Calculated properties

* amorphous form of In$_{2}$O$_{3}$, O atom (bonded to 4 In; 3.61 Å from the defect) at an O vacancy (charge +2; the missing O was bonded to 4 In; nearest metals In at 2.3 Å, In at 2.5 Å, In at 2.5 Å, In at 2.7 Å and In at 3.7 Å): r2SCAN meta-GGA (remark: such values missed their lab check; a learned potential made the glass) ¹⁷O NMR quadrupolar coupling parameter C_Q 2.96 MHz, quadrupolar asymmetry 0.72
* OH-terminated amorphous InGaZnO$_{4}$ (6.9 OH nm⁻²), those unreacted O-H bonds that were held in place (4 per cell) around the step O-H* + O-SiH3* → (O)2SiH2* + H2 (earlier: SiH3(NiPr2) binds at O-H and loses NiPr2 as HNiPr2), slab model with a cell area of 1.2 nm²: finite-field PBEsol (remark: not checked against measurements; one small patch, and a learned potential made the glass; each bond is taken as a local mode) total IR intensity of their stretching modes before the reaction step (electric field normal to the surface) 57 km/mol
* amorphous In-Ga-O with In:Ga = 1:2, In atom (bonded to 6 O at 2.06 to 2.36 Å), no defects, quench #3: r²SCAN with semicore states (remark: such values missed their lab check, which had only other elements; a learned potential made the glass) nuclear quadrupole interaction constant C_Q(¹¹⁵In) -299 MHz
* amorphous form of Ga$_{2}$O$_{3}$, O atom (bonded to 3 Ga; 3.62 Å from the defect) at an O vacancy with one H 2.5 Å away (charge -1; as H on metal; the missing O was bonded to 3 Ga; the metals nearest to the vacant site are Ga at 1.1 Å, Ga at 1.6 Å, Ga at 2.5 Å, Ga at 3.1 Å and Ga at 3.4 Å): r2SCAN meta-GGA (remark: not checked against measurements; a learned potential made the glass; metals trap two of the electrons; without the cell's charged background, about 0.2 eV higher per unit of positive charge; with the core hole its sign may differ) O 1s binding energy shift in the initial-state approximation, relative to the O mean in the pristine film 0.33 eV, defect-induced initial-state shift in the O 1s binding energy of the same atom 0.04 eV